First-principles data

NaAu(IO3)4 (P1) | r2SCAN meta-GGA | net moment 0.00 μB per atom
tetragonal CdCsP (P4/nmm) | r2SCAN+rVV10 | net moment 0.00 μB per atom
trigonal ScBeLiN$_2$ (P3m1) | r2SCAN meta-GGA | net moment 0.00 μB per atom
monoclinic ZrTe$_3$ (P2$_1$/m) | r2SCAN meta-GGA | net moment 0.00 μB per atom
In4Sn (R-3m) | r2SCAN+rVV10 | net moment 0.00 μB per atom
9R-BaGeO$_3$ | r2SCAN meta-GGA | net moment 0.00 μB per atom
Ba8HfSn7O24 (R-3m) | r2SCAN meta-GGA | net moment 0.00 μB per atom
NbS3 (P21/m) | rev-vdW-DF2 | net moment 0.00 μB per atom
monoclinic Li$_3$PS$_4$ (Cm) | r2SCAN meta-GGA | net moment 0.00 μB per atom
orthorhombic Ga$_3$Ca$_4$Si$_5$ (Fmm2) | r2SCAN meta-GGA | net moment 0.00 μB per atom
rhombohedral CrRbSe$_2$ (R$\bar{3}$m) | r2SCAN+rVV10 (remark: the magnetic order is undecided) | net moment 0.75 μB per atom
triclinic Li$_3$BP$_2$O$_8$ (P$\bar{1}$) | r2SCAN meta-GGA | net moment 0.00 μB per atom
rhombohedral TaNaH$_4$ (R$\bar{3}$m) | r2SCAN meta-GGA | net moment 0.00 μB per atom
monoclinic Cu$_2$Pt$_4$Rh$_3$ (C2/m) | r2SCAN+rVV10 | net moment 0.11 μB per atom
triclinic NH$_4$SiH$_2$Cl (P$\bar{1}$) | r2SCAN+rVV10 | net moment 0.00 μB per atom
hexagonal Sn$_3$Sr (P6$_3$/mmc) | r2SCAN meta-GGA | net moment 0.00 μB per atom
LaAu2Al2 (P4/nmm) | r2SCAN meta-GGA | net moment 0.00 μB per atom
TiNbAu (P4/nmm) | r2SCAN meta-GGA | net moment 0.00 μB per atom
pyrite FeS$_2$ (Pa$\bar{3}$) | r2SCAN+rVV10 | net moment 0.00 μB per atom
orthorhombic InSbO$_4$ (Cmmm) | r2SCAN meta-GGA | net moment 0.00 μB per atom
K2Sn2BiAs (Pmc21) | HSE06 hybrid DFT | net moment 0.00 μB per atom
tetragonal CsClF (I4/mmm) | r2SCAN meta-GGA | net moment 0.00 μB per atom
SrGa2S4 (I-4) | r2SCAN meta-GGA | net moment 0.00 μB per atom
cubic Sn$_3$InGe$_4$ (P$\bar{4}$3m) | r2SCAN meta-GGA | net moment 0.00 μB per atom